{"formula": "Fe8Co3Pt", "sg": "I4/mmm", "xc": "r2SCAN meta-GGA", "net magnetic moment μ [μB/atom]": 2.4}
{"formula": "Bi3SbS6", "sg": "C2/m", "xc": "r²SCAN+D4", "V/N [A^3/atom]": 27}
{"formula": "Cu3 Mo1 O6", "sg": "No. 205", "xc": "r2SCAN meta-GGA", "shear modulus of elasticity [GPa]": 55, "Young's modulus [GPa]": 145}
{"formula": "Cu4 Ge3 Li7 Mg1 Si1", "sg": "No. 215", "xc": "r²SCAN+rVV10", "minimum principal-axis plasma energy ħω_p,min [eV]": 6.06, "ωp,mid/ωp,max (principal values)": 1, "α_sol (flat surface) [%]": 35, "visible light transmittance of a film 10 nm thick [%]": 88, "localized surface plasmon resonance quality factor −ε1/ε2 at 633 nm": 1.64, "reflectivity at 633 nm [%]": 60}
{"formula": "Ba10 O24 Pt1 V6", "sg": "No. 147", "xc": "r²SCAN+U", "computed lowest direct bandgap [eV]": 2.34, "computed SOC-corrected band gap [eV]": 1.90}
{"formula": "As2 Ge1 Li2 Mg1 Mn3", "sg": "No. 129", "case": "(001) slab", "xc": "r2SCAN meta-GGA", "E_vac − EF [eV]": 2.7}
{"formula": "In8 Mg3 Pt4", "sg": "No. 221", "xc": "r²SCAN+rVV10, from the optical spectrum", "intraband plasma frequency [eV]": 5.45}
{"formula": "Ca6 Hf1 O8", "sg": "No. 225", "xc": "r²SCAN, quasi-harmonic to first order", "mean linear thermal expansion coefficient at room temperature from r2SCAN [10⁻⁶/K]": 11.1, "mean αL (r²SCAN, 300–1000 K) [10⁻⁶/K]": 12.4, "Grüneisen γ (300 K, r²SCAN)": 1.50, "isochoric temperature derivative of pressure at room temperature from r2SCAN [MPa/K]": 3.51}
{"formula": "Bi2 O1 Se2", "sg": "No. 129", "case": "temperature: 600, bands: hse06, carriers: electrons, doping: 19", "xc": "perturbation theory (r²SCAN)", "ε∞ (AMSET input)": 16.6}
{"formula": "SmGaSb2", "sg": "C2221", "xc": "r2SCAN meta-GGA", "lowest principal resistivity ρ_min at room temperature (phonon scattering only) [μΩ·cm]": 26.48, "resistivity anisotropy ρ_max/ρ_min": 9.34, "Ziman resistivity ρe-ph at T = 77 K (r²SCAN) [μΩ·cm]": 7.44, "phonon-limited temperature coefficient of resistivity α (r2SCAN, 300 K) [% per K]": 0.348, "Drude relaxation time at room temperature (r2SCAN) [fs]": 11.5, "intraband plasma energy at the r2SCAN level [eV]": 3.35}
{"formula": "Pb1 Se2 Sn2 Te1", "sg": "No. 62", "xc": "r²SCAN+rVV10", "computed lowest direct bandgap [eV]": 0.66}
{"formula": "Ni3Be2Zn", "sg": "P4/mmm", "xc": "r2SCAN meta-GGA", "computed bandgap energy [eV]": 0.0}